Simulation summary

## wurtzite GaN [P63mc], interstitial Ru, charge +1, spin 1/2, about Cs symmetry
DFT-HSE06 results
remark: this charge is never the stable one
combined contribution of all gallium atoms to the net spin magnetisation: 0.04 electrons
combined contribution of all nitrogen atoms to the net spin magnetisation: 0.22 electrons
combined contribution of all ruthenium atoms to the net spin magnetisation: 0.74 electrons